Calculated properties

With TASK on r2SCAN+rVV10 geometries, we obtain for Sb-substituted 2H-MoSe2 (P63/mmc, 1% of Se replaced, N_Sb = 3.2×10²⁰ cm⁻³) (bulk layered compound, periodic impurities in the neutral charge state, lattice vectors from r2SCAN+rVV10 before doping, SOC off) (remark: not checked against measurements) a depth of the Fermi level below the VBM (pristine host, same hole density, compensating jellium) of 0.190 eV.
With TASK on r2SCAN geometries, we obtain for thallium-doped Si3Ge (P-4m2) containing 3.8×10²⁰ cm⁻³ of substitutional Tl_Si (1.04% of that sublattice) (ordered alloy, neutral dopants (periodic supercell), site neighbored by 2 Si and 2 Ge, pristine r2SCAN lattice, site symmetry mm2, spin-orbit coupling excluded) (remark: not checked against measurements; another form is close in energy, and other methods may prefer it) a VBM position above EF of 0.175 eV and an E_CBM − EF of 0.787 eV.
Calculations on AlSb:Zn (F-43m, N_Zn = 5.4×10²⁰ cm⁻³, 3.12% of Al sites) (ordered doping with neutral centers, lattice parameters constrained to undoped r2SCAN+rVV10 values, excluding spin-orbit coupling) with r2SCAN meta-GGA (remark: not checked against measurements) yield a VBM position above EF of 0.168 eV and an E_CBM − EF of 1.601 eV.
With r2SCAN meta-GGA, we obtain for AlSb:Be (F-43m, N_Be = 5.4×10²⁰ cm⁻³, 3.12% of Al sites) (ordered doping with neutral centers, lattice parameters constrained to undoped r2SCAN+rVV10 values, excluding spin-orbit coupling) (remark: not checked against measurements) a Fermi level depth below the valence band maximum (undoped host, rigid-band approximation, same hole concentration) of 0.174 eV and a Fermi-level DOS of the undoped crystal in the rigid-band approximation (RBA) at the same hole density p of 4.7e+21 per eV per cm³.
Calculations on heavily lithium-doped ZnTe (F-43m, 1.1×10²¹ dopant atoms/cm³ on 6.25% of the zinc sites) (ordered doping with neutral centers, lattice parameters constrained to undoped r2SCAN+rVV10 values, excluding spin-orbit coupling) with TASK on r2SCAN geometries (remark: not checked against measurements) yield a Fermi level depth below the valence band maximum (undoped host, rigid-band approximation, same hole concentration) of 0.258 eV and a Fermi-level DOS of the undoped crystal in the rigid-band approximation (RBA) at the same hole density p of 6.8e+21 per eV per cm³.
Calculations on GaSb:Mg (F-43m, N_Mg = 2.7×10²⁰ cm⁻³, 1.56% of Ga sites) (ordered doping with neutral centers, lattice parameters constrained to undoped r2SCAN+rVV10 values, excluding spin-orbit coupling) with r2SCAN meta-GGA (remark: not checked against measurements) yield a depth of the Fermi level below the VBM (pristine host, same hole density, compensating jellium) of 0.163 eV.
With TASK on r2SCAN geometries, we obtain for GaAs:Ca (F-43m, N_Ca = 3.4×10²⁰ cm⁻³, 1.56% of Ga sites) (neutral dopants in a periodic supercell, undoped r2SCAN lattice parameters, without SOC) (remark: not checked against measurements) a depth of the Fermi level below the VBM (pristine host, same hole density, compensating jellium) of 0.151 eV.
Calculations on AlAs:Cd (F-43m, N_Cd = 6.8×10²⁰ cm⁻³, 3.12% of Al sites) (neutral dopants in a periodic supercell, undoped r2SCAN lattice parameters, without SOC) with LAK on r2SCAN geometries (remark: not checked against measurements) yield a depth of the Fermi level below the VBM (pristine host, same hole density, compensating jellium) of 0.146 eV.
With LAK on r2SCAN geometries, we obtain for GaSb:Cd (F-43m, N_Cd = 2.7×10²⁰ cm⁻³, 1.56% of Ga sites) (ordered doping with neutral centers, lattice parameters constrained to undoped r2SCAN+rVV10 values, excluding spin-orbit coupling) (remark: not checked against measurements) a VBM position above EF of 0.159 eV and an E_CBM − EF of 0.884 eV.
With r2SCAN meta-GGA, we obtain for BAs (F-43m) with Zn on 1.56% of the B sites (5.7×10²⁰ cm⁻³) (periodic array of neutral dopants, at the undoped r2SCAN lattice, no spin-orbit coupling) (remark: not checked against measurements) a VBM position above EF of 0.231 eV and an E_CBM − EF of 1.467 eV.
With r2SCAN meta-GGA, we obtain for Be-substituted cubic BN (F-43m) ([Be] = 2.7×10²¹ cm⁻³, 3.12% of B sites) (neutral dopants in a periodic supercell, undoped r2SCAN lattice parameters, without SOC) (remark: not checked against measurements) a Fermi level depth below the valence band maximum (undoped host, rigid-band approximation, same hole concentration) of 0.320 eV and a Fermi-level DOS of the undoped crystal in the rigid-band approximation (RBA) at the same hole density p of 1.3e+22 per eV per cm³.